Calculated properties

r²SCAN predicts that a Si dangling bond (backed by two Si and one O) with added H near the interface of HfO2/nitrided SiO2 on Si(001) (d = 0.4 Å into Si, interface 4: lower Si(001)/SiO2) (remark: one site in one model; a lower structure may be missing; the same calculation in HSE06 missed its lab check) has a BE w.r.t. interstitial H at 6.5 Å into Si (BE > 0 if bound, E_F = E_VBM of Si) of 2.34 eV, a H binding energy referenced to an interstitial site 6.5 Å inside the Si (Fermi level at the center of the Si bandgap, positive if favorable) of 2.72 eV and an E_bind w.r.t. interstitial H lying 6.5 Å into the Si (ε_F = E_CBM of Si, positive if exothermic) of 2.67 eV.